First-principles data

When the barium zirconium sulfide BaZrS$_{3}$ (space group Cmmm) is calculated with r2SCAN+SOC, the V/N is 25.6 Å³/atom.
We ran WC on Sr2CaSe3 (space group P-3m1) and found that its electron band mass is 0.39 mₑ.
We ran r2SCAN on Rh$_{2}$CuTi$_{3}$ intermetallic (space group Cmmm) and found that its crystallographic density D$_{x}$ is 7.844 g/cm^3, its mean nearest-neighbour distance is 2.647 Å, its unit cell dimension a is 4.373 Å, its unit-cell parameter b is 13.23 Å, its cell length c is 3.022 Å and its avg. NN distance at the Ti site (8 neighbors) is 2.666 Å.
When Cu$_{7}$Al intermetallic (space group P-6m2) (lattice parameters set to Zn$_{7}$Al values) is calculated with r2SCAN, the density of electronic states g(E) within roughly 0.2 eV on either side of the Fermi level is 0.353 states/eV per atom.
When K$_{2}$SeI$_{4}$ (space group I4/mmm) is calculated with r2SCAN-L, the ΔH$_{f}$ is -1.05 eV/atom.
When ordered In$_{0.5}$Ga$_{0.5}$Se (space group P3m1) (+3% [11-20]/[0001] shear strain) is calculated with vdW-DF, the calculated VBM–CBM gap is 0.22 eV.
We ran LDA on As4Te4SeS (space group P2/m) (remark: doubtful) and found that its direction-averaged hole mass m$_{h}$ (harmonic mean) is 0.224 mₑ.
When Ga$_{2}$AlB$_{2}$N$_{5}$ (space group Cm) is calculated with B3LYP, the V/N is 9.0 Å³/atom.
We ran r2SCAN on Ti4MoIr3 (space group I4/mmm) and found that its electron-phonon resistivity at 300 K is 31.8 μΩ·cm.
When SnGeSi$_{2}$O$_{8}$ (space group P2/m) is calculated with r2SCAN, the unit cell dimension a is 4.378 Å, the unit-cell parameter b is 2.862 Å, the cell length c is 8.814 Å, the crystallographic density D$_{x}$ is 5.647 g/cm^3, the mean nearest-neighbour distance is 1.819 Å and the β (conventional cell) is 90.89 degrees.
When KLiGeF$_{6}$ (space group P312) is calculated with PET-MAD-S 1.6 (machine-learned potential), the elastic modulus C$_{44}$ is 18.15 GPa, the ν$_{H}$ is 0.280, the polycrystalline P-wave velocity is 4.330 km s⁻¹, the transverse wave speed c$_{T}$ in a polycrystalline solid is 2.393 km s⁻¹ and the elastic Debye temperature θ$_{D}$ is 327.1 K.
When AuLi intermetallic (space group I4$_{1}$/amd) is calculated with HSE06, the density of electronic states g(E) within roughly 0.2 eV on either side of the Fermi level is 0.248 states/eV per atom and the Fermi-surface average of v$_{F}$ is 9.952 10⁵ m/s.